Computed values

Compound  Space group  System  Theory  Remark  Result
Cd2MgS3  I-4m2  +0.5% axial strain in the [001] direction  DFT-r2SCAN  -  a 4.103 Å; cell parameter along the c axis 17.44 Å; ρ_calc 3.906 g/cm^3; ⟨d_NN⟩ 2.499 Å; minimum distance from S to its nearest neighbors 2.453 Å; maximum first-shell S–neighbour separation r_max 2.547 Å
CsHSn  Ama2  -  DFT-HSE06  -  calculated energy gap 1.08 eV
Cs2F5Mo  P4/mmm  -  DFT-PBEsol  not the ground state  V/N 22.4 Å3/atom
ordered CoAl0.75Ga0.25Ge  I4mm  -  AM05  -  density of electronic states g(E) within roughly 0.4 eV on either side of the Fermi level 0.507 states/eV per atom; spin polarization ratio near the Fermi energy 5.77 %; highest spin moment of any atom 0.360 Bohr magnetons
CN3TaW3  Pmm2  constrained to the VW3CN3 lattice  DFT-r2SCAN  -  λ_ep 0.683; mean free path of electrons at 300 K 5.688 nm
ordered Zr0.5Ti0.5Te2  P2/m  (100) in-plane biaxial strain of +2.4%  rVV10  -  minimum optical phonon frequency ω_min at the Γ point (imaginary modes negative) 61.85 cm⁻¹
Ga5InP6  P-4m2  -  PET-MAD-S 1.6 (machine-learned potential)  -  ΔH_f -0.48 eV/atom
AlRu3Ta2  P4/mmm  -  WC  -  density of electronic states g(E) within roughly 0.2 eV on either side of the Fermi level 0.821 states/eV per atom
HfSSe7Sn3  P3m1  (0001) in-plane biaxial strain of -2.4%  DFT (LDA)  -  strain energy 12.68 meV atom⁻¹; mean biaxial stress (tension positive) -3.547 GPa
BrCaNSr  R-3m  -  DFT-r2SCAN  -  electron band mass 0.56 m_0
Pd2Si3  P63/mmc  under uniaxial strain of +2.4% in the [0001] direction, other dimensions fixed  PET-OMat-S (machine-learned potential)  -  strain energy 6.257 meV atom⁻¹; uniaxial stress (+ tensile, − compressive) 5.014 GPa
ordered Ta0.5Nb0.5P2  P1  -  HISS  -  V/N 15.6 Å3/atom